According to r2SCAN, ZrCoAl (Pnma) has a principal EFG component Vzz at the Zr site of 4.99 ×10²¹ V/m², a (Vxx − Vyy)/Vzz at the Zr site of 0.37, a magnitude of the Zr quadrupole coupling constant of 21.2 MHz, a max. NQR freq. (Zr) of 6.21 MHz, a principal EFG component Vzz at the Co site of 5.05 ×10²¹ V/m² and a (Vxx − Vyy)/Vzz at the Co site of 0.97.
According to r2SCAN, Mg1 Ni9 V2 (P4/mmm, no. 123) has a spectral extent of optical hyperbolicity of 0.00 eV and a mean imaginary part of the interband dielectric function from 800 to 2500 nm of 57.
At the r2SCAN shifted to the HSE06 gap level, Al1 Ca1 O6 Sc1 Si1 (C2, no. 5) shows a photon energy hν at the 1 per micron onset of direct absorption of 6.77 eV, a calculated offset of the absorption onset above the band gap of 0.05 eV, a photon energy hν at the 10 per micron onset of direct absorption of 7.32 eV, a direct absorption coefficient at 589 nm of 0.00 per μm and a η_max of an ideal 0.5 μm thick solar cell (direct transitions only) of 0.0 %.
According to r2SCAN, YScCo2Ga (Imm2) has a bulk modulus B of 97 GPa.
At the r2SCAN+rVV10 level, Cl2 Cs3 I5 Sn2 (I4/mmm, no. 139) shows a dNN(Sn–Cl) of 2.68 Å, a dNN(Sn–I) of 3.10 Å, a dNN(Cs–Cl) of 3.34 Å and a dNN(Cs–I) of 3.92 Å.
At the r2SCAN+rVV10 level, (H3O)SbBr6·2H2O (P21/c, no. 14) shows an average Sb Bader charge of 1.83 e, an average O Bader charge of -1.24 e, an average H Bader charge of 0.64 e and an average Br Bader charge of -0.44 e.
According to r2SCAN, Bi1 N1 Ti3 (Cmcm, no. 63) (remark: metallic, and in good metals electrons carry most of the heat) has a ratio of bulk to shear moduli (K/G) of 2.15, a longitudinal wave speed cL of 5.03 km s⁻¹, a transverse elastic wave velocity vt of 2.70 km s⁻¹, a mean sound velocity vm of 3.01 km s⁻¹, a Debye temperature (ΘD) of 356 K and a minimal lattice thermal conductivity (k_min) of 0.91 W m-1 K-1.
At the r2SCAN level, Zn7Ga4Al (P-3m1) shows a mass per unit volume of 6.81 g/cm³.
At the r2SCAN+U level, Cr1 F5 Mg1 S1 (P1, no. 1) shows a cell volume per atom of 18 Å³/atom.
At the r2SCAN level, In1 Ni9 Ti2 (P4/mmm, no. 123) shows an interband imaginary permittivity ε″ at 3 eV of 17 and an interband imaginary permittivity ε″ at 5 eV of 7.0.
At the r2SCAN level, Ca1 Ga1 Zn1 (Pnma, no. 62) shows a ρλ along the worst axis of 22.0 ×10⁻¹⁶ Ω m².
At the r2SCAN level, Ti4Ta3 (P21/m) shows an average atomic basin volume of titanium from Bader analysis of 13.6 Å^3 and an average atomic basin volume of tantalum from Bader analysis of 23.1 Å^3.
According to r2SCAN, CoRh6Pt2 (C2/m) has a Fermi-level DOS projected onto Co 3d orbitals (per eV per Co atom) of 0.98, a Fermi-level DOS projected onto Rh 4d orbitals (per eV per Rh atom) of 1.35 and a Fermi-level DOS projected onto Pt 5d orbitals (per eV per Pt atom) of 0.76.
According to r2SCAN, Ge3 Pd1 Y1 (P2/m, no. 10) has a mean imaginary part of the interband dielectric function from 800 to 2500 nm of 31.
According to r2SCAN, S8 Zr5 (R-3m, no. 166) has a plasma energy of 3.66 eV, an rms Fermi velocity ⟨v_F²⟩^(1/2) of 5.87 ×10⁵ m/s, a ρλ of 22.8 ×10⁻¹⁶ Ω m², a lowest free-carrier plasma energy of 3.47 eV, a ħω_p (max) of 3.75 eV and a ρ × λ (best axis) of 21.7 ×10⁻¹⁶ Ω m².
According to r2SCAN+U, Cs2 Ir1 Ni1 O6 (P-3m1, no. 164) has a magnitude of ms(Ir) with SOC of 1.02 Bohr magnetons and a magnitude of ms(O) with SOC of 0.22 Bohr magnetons.
According to HSE06, KNiCl3 (P63/mmc) has a calculated band gap of 4.4 eV.
At the r2SCAN level, Ac2CdOsO8 (P-1) shows an electron effective mass of 1.50 m_0.
According to r2SCAN, Ag2PdSn (F-43m) has a bulk modulus B of 114 GPa.
According to r2SCAN, Co3 Nb2 Zn1 (P63/mmc, no. 194) has a DOS at EF of 0.90 per eV per atom.
According to r2SCAN, Cu3 Rh2 Y1 (P6/mmm, no. 191) has a reflectance at 450 nm of 56 %, a reflectance at 550 nm of 60 %, a reflectance at 633 nm of 61 % and a reflectance at 650 nm of 61 %.
According to r2SCAN, Ge1 N5 Nb1 Y2 (Cmc21, no. 36) has a number of electrons in occupied 4d states per Nb atom of 2.9, a mean energy of the filled niobium 4d states measured from the valence band edge of -3.62 eV, a number of electrons in occupied 2p states per N atom of 4.2 and a mean energy of the filled nitrogen 2p states measured from the valence band edge of -2.67 eV.
At the r2SCAN level, Ca1 Mg3 Ni1 (Cmmm, no. 65) shows an interband imaginary permittivity ε″ at 3 eV of 6.0 and an interband imaginary permittivity ε″ at 5 eV of 2.4.
According to r2SCAN, Bi2 Pd1 Ti6 (P-62m, no. 189) has a number of electrons in occupied 3d states per Ti atom of 2.9, an occupied Ti 3d band center relative to the Fermi level of -1.46 eV, a number of electrons in occupied 4d states per Pd atom of 9.0, an occupied Pd 4d band center relative to the Fermi level of -4.47 eV, a number of electrons in occupied 6s states per Bi atom of 1.6 and an occupied Bi 6s band center relative to the Fermi level of -12.05 eV.
According to r2SCAN, Cl2 Eu1 F12 Ra6 (P-6, no. 174) has a principal EFG component Vzz at the Eu site of 12.1 ×10²¹ V/m², a (Vxx − Vyy)/Vzz at the Eu site of 0.00, a magnitude of the Eu quadrupole coupling constant of 265 MHz and a max. NQR freq. (Eu) of 79.5 MHz.
According to r2SCAN+rVV10, C11H19ClNNbOSi (P-1, no. 2) has a G-modulus of 6.4 GPa, a Young's modulus of elasticity of 16.1 GPa, a Poisson's ratio of 0.25, a mass per unit volume of 1.61 g/cm³, a K of 10.1 GPa and a Ranganathan–Ostoja-Starzewski anisotropy index of 0.79.
According to r2SCAN, C1 Co2 Ni1 Sc1 (P4/mmm, no. 123) has a Fermi-level DOS projected onto Sc 3d orbitals (per eV per Sc atom) of 0.16, a Fermi-level DOS projected onto Co 3d orbitals (per eV per Co atom) of 0.48, a Fermi-level DOS projected onto Ni 3d orbitals (per eV per Ni atom) of 0.28 and a Fermi-level DOS projected onto C 2p orbitals (per eV per C atom) of 0.13.
According to HSE06, Ag6CuF8 (C2/m) has a calculated smallest direct band-gap energy Eg,dir of 2.13 eV.
According to r2SCAN, Pd4 Zn1 (R-3m, no. 166) has a magnetic moment of 0.0 μ_B/atom.
At the r2SCAN level, Ca1 Pt1 Sn1 (P-62m, no. 189) shows a ρλ along the worst axis of 23.3 ×10⁻¹⁶ Ω m².
At the r2SCAN shifted to the HSE06 gap level, N1 O2 Sn1 Y1 (P63cm, no. 185) shows an ordinary refractive index at 589 nm of 2.20 and a c-axis refractive index at 589 nm of 2.13.
According to r2SCAN, Au1 Ge4 La2 Ni3 (P-4m2, no. 115) has an interband imaginary permittivity ε″ at 3 eV of 11 and an interband imaginary permittivity ε″ at 5 eV of 9.5.